Computed values

transition-state theory on rev-vdW-DF2//r²SCAN+rVV10 run on H/Si(001)-(2×1), H-covered everywhere but the reaction site, reaction SiH3CH3(g) → SiH3* + CH3* (dissociative adsorption; SiH3 goes to the Ge atom and CH3 to the Si atom) at neighbouring atoms of two dimers in one row (bare Si and bare Ge), A = 2.36 nm² per surface cell (remark: r2SCAN+rVV10 missed its lab check on barriers) finished: log₁₀ of the first-order rate constant for reaction from the adsorbed state, in s⁻¹, at 800 °C = 6.8, log₁₀ of the first-order rate constant for reaction from the adsorbed state, in s⁻¹, at 1000 °C = 7.6
transition-state theory on r²SCAN+rVV10 run on otherwise adsorbate-free Si(001)-(2×1), reaction GaCH3* → Ga* + CH3* (decomposition of an adsorbed fragment; the group's CH3 moves to a surface Si atom that is two bonds from its site) bridging the two atoms of one dimer (Si and Si), A = 2.36 nm² per surface cell (remark: this method missed its lab check on barriers; the surface rearranged as it relaxed) finished: base-10 logarithm of the rate constant (s⁻¹) at 400 °C, with the start of the path as the reference state = 5.7, base-10 logarithm of the rate constant (s⁻¹) at 600 °C, with the start of the path as the reference state = 7.2, base-10 logarithm of the rate constant (s⁻¹) at 800 °C, with the start of the path as the reference state = 8.2, base-10 logarithm of the rate constant (s⁻¹) at 1000 °C, with the start of the path as the reference state = 8.9
transition-state theory on ωB97M-V//r²SCAN+rVV10 with a CCSD(T) cluster correction run on α-quartz SiO2(0001) with 9.7 geminal silanols per nm², etch step (*O)2Si(OH)2 + HF(g) + NH3(g) → (*O)SiF(OH)2 + *OH + NH3(g) (HF breaking the Si-O back bond, with NH3 as the proton's relay), 1.44 nm² cell (remark: r2SCAN+rVV10 missed its lab check on barriers; a lower path may exist; the products lie above the transition state) finished: log10 of the first-order rate constant in s⁻¹ for reaction of the adsorbed reactant at 25 °C = -14.9, log10 of the first-order rate constant in s⁻¹ for reaction of the adsorbed reactant at 250 °C = -3.6, log10 of the first-order rate constant in s⁻¹ for reaction of the adsorbed reactant at 600 °C = 2.4